First-principles data

GaMoO4F in P4/nmm, under an applied pressure of 12 GPa / PBEsol / min. optical phonon freq. at Γ (imag. as negative) -153.0 cm⁻¹
intermetallic V2Mn3 in I4/mmm, with the lattice vectors of V2Ru3 / PET-OMat-S (machine-learned potential) / min. optical phonon freq. at Γ (imag. as negative) 127.1 cm⁻¹
Mg3Hg2Se5 (magnesium mercury selenide) in I-4m2 / PBEsol / min. optical phonon freq. at Γ (imag. as negative) 19.84 cm⁻¹
zinc-blende GaAs in F-43m, +3.6% uniaxial strain along [111] / LDA / min. optical phonon freq. at Γ (imag. as negative) 255.3 cm⁻¹
Mg2LaHgP3 in P63/mmc, -1.2% uniaxial strain along [11-20] / CHGNet 0.3.0 (machine-learned potential) / min. optical phonon freq. at Γ (imag. as negative) 19.66 cm⁻¹
W2Nb2Si7Ge in I4mm / PBEsol / min. optical phonon freq. at Γ (imag. as negative) 150.9 cm⁻¹
In5Al3N8 (indium aluminum nitride) in Cm / PBEsol / min. optical phonon freq. at Γ (imag. as negative) 69.69 cm⁻¹
NaGaAs in C2/m, -2% biaxial strain in the (001) plane / B3LYP / min. optical phonon freq. at Γ (imag. as negative) 82.18 cm⁻¹
In3BN3P in P3m1 / r2SCAN / min. optical phonon freq. at Γ (imag. as negative) 59.42 cm⁻¹
Mo2S2SeTe in Cm, +2% biaxial strain in the (100) plane / HSE06+D3(BJ) / min. optical phonon freq. at Γ (imag. as negative) 110.8 cm⁻¹
SnGeSiO6 in P312, under biaxial strain of -3% in the (0001) plane / PBEsol / min. optical phonon freq. at Γ (imag. as negative) 208.9 cm⁻¹ / average electronic part of the relative permittivity 4.088 / static refractive index n(0) averaged over directions 2.022 / optical anisotropy Δn (n_e − n_o) 0.001
In3AlPSb3 in R3m / PBEsol / min. optical phonon freq. at Γ (imag. as negative) 28.29 cm⁻¹
MgMoO4 in P21/c / PBEsol / min. optical phonon freq. at Γ (imag. as negative) 13.97 cm⁻¹
CdZn3Se2Te2 in R3m / N12 / min. optical phonon freq. at Γ (imag. as negative) 27.24 cm⁻¹
FeRhCoSi (iron rhodium cobalt silicide) in F-43m, +2% strain along the [001] axis, no transverse cell relaxation / HSE06 / min. optical phonon freq. at Γ (imag. as negative) 202.1 cm⁻¹
KAuS2 (potassium gold sulfide) in Pmmm / PET-OMat-S (machine-learned potential) / min. optical phonon freq. at Γ (imag. as negative) 69.00 cm⁻¹ / direction-averaged lattice contribution to the thermal conductivity at room temperature 2.150 W/(m K) / average κ_L at room temperature (isotopically pure) 2.171 W/(m K)
K3InP2 in Ibam / r2SCAN / min. optical phonon freq. at Γ (imag. as negative) 55.06 cm⁻¹
In2SnTeO8 in Cmmm, at 2 GPa / HSE06 / min. optical phonon freq. at Γ (imag. as negative) 101.0 cm⁻¹
NiAs-type titanium monosulfide, -1.2% uniaxial deformation along [1-100] / PET-MAD-S 1.6 (machine-learned potential) / min. optical phonon freq. at Γ (imag. as negative) 219.3 cm⁻¹
HfNbSiN in R3m / MACE-MPA-0 (machine-learned potential) / min. optical phonon freq. at Γ (imag. as negative) 88.53 cm⁻¹
intermetallic Nb3Ru in Fm-3m / optB88-vdW (remark: doubtful: differences from other cells or methods may come from unequal k-meshes, smearings or other settings) / min. optical phonon freq. at Γ (imag. as negative) 187.1 cm⁻¹
In3Al2As5 (indium aluminum arsenide) in R3m, +3% uniaxial deformation along [0001] / PBEsol / min. optical phonon freq. at Γ (imag. as negative) 33.65 cm⁻¹
TiNbN2 (titanium niobium nitride) in Pmma / PET-OMat-S (machine-learned potential) / min. optical phonon freq. at Γ (imag. as negative) 181.7 cm⁻¹
Sr4BiTe2Br in I4/mmm / r2SCAN / min. optical phonon freq. at Γ (imag. as negative) 46.88 cm⁻¹